1. tetragonal CuTi₂Bi₃ [P4̄m2], neutral bismuth antisite on the titanium site (BiTi), 24-atom supercell, elemental reference states: r²SCAN ΔE_f 1.65 eV
2. tetragonal CoPdSi [P4/nmm], neutral palladium vacancy (VPd), 24-atom supercell, elemental reference states: PET-OMat-S (machine-learned potential) ΔE_f 2.03 eV
3. KYRuH6 [F-43m], neutral Y vacancy, 72-atom cell, from the pure elements: HSE ΔE_f 6.87 eV
4. monoclinic YScGe₂O₇ [C2], neutral oxygen vacancy (VO) (site 3 of 4), 33-atom supercell, elemental reference states: HSE ΔE_f 3.93 eV
5. monoclinic Pt₃SSe₂Te₃ [Cm], neutral selenium antisite on the tellurium site (SeTe) (site 1 of 3), 27-atom supercell, elemental reference states: HSE (remark: doubtful: it includes the strain energy of another functional's geometry) ΔE_f 0.03 eV
6. Ba4SrGaAl5 [P-6m2], neutral Al-on-Ba antisite (14-fold site), 44-atom cell, from the pure elements: HSE (remark: doubtful: it includes the strain energy of another functional's geometry) ΔE_f 1.16 eV
7. BaMgAu [P-6m2], neutral C interstitial, 24-atom cell, from the pure elements: LDA (remark: doubtful: it includes the strain energy of another functional's geometry) ΔE_f 2.06 eV
8. orthorhombic ZrSi₃O₈ [Cmmm], neutral silicon vacancy (VSi) (site 2 of 2), 24-atom supercell, elemental reference states: AM05 (remark: doubtful) ΔE_f 11.97 eV
9. ferroelectric LiNbO₃, neutral lithium antisite on the niobium site (LiNb), 40-atom supercell, elemental reference states: vdW-DF (remark: doubtful: it includes the strain energy of another functional's geometry) ΔE_f 11.25 eV
10. monoclinic KNaZn₃O₄ [Cm], neutral sodium antisite on the zinc site (NaZn) (site 2 of 3), 27-atom supercell, elemental reference states: LDA (remark: doubtful: it includes the strain energy of another functional's geometry) ΔE_f 1.10 eV
11. monoclinic Hf₃Cu₆Ga₅ [C2/m], neutral hafnium vacancy (VHf) (17-fold site), 28-atom supercell, elemental reference states: BLYP (remark: doubtful: it includes the strain energy of another functional's geometry) ΔE_f 1.86 eV
12. orthorhombic CsRbAuP [Ama2], neutral interstitial helium atom (Heᵢ), 32-atom supercell, elemental reference states: PET-OMat-S+D3(BJ) (machine-learned potential) ΔE_f 0.21 eV
13. tetragonal CrRh₂Co [I4/mmm], neutral rhodium antisite on the chromium site (RhCr), 32-atom supercell, elemental reference states: GGA-PBEsol (remark: doubtful) ΔE_f 0.15 eV
14. tetragonal Ca₃Cu₂O₄Br₂ [I4/mmm], neutral calcium vacancy (VCa) (8-fold site), 33-atom supercell, elemental reference states: HSE06+D3(BJ) (remark: doubtful: it includes the strain energy of another functional's geometry) ΔE_f 7.71 eV
15. tetragonal Y₂PdAu₃Ga₄ [P4̄m2], neutral gold antisite on the yttrium site (AuY), 30-atom supercell, elemental reference states: HSE (remark: doubtful: it includes the strain energy of another functional's geometry) ΔE_f 3.42 eV
16. monoclinic HgZn₂Te₃ [Pm], neutral zinc vacancy (VZn) (site 3 of 4), 24-atom supercell, elemental reference states: LDA ΔE_f 1.80 eV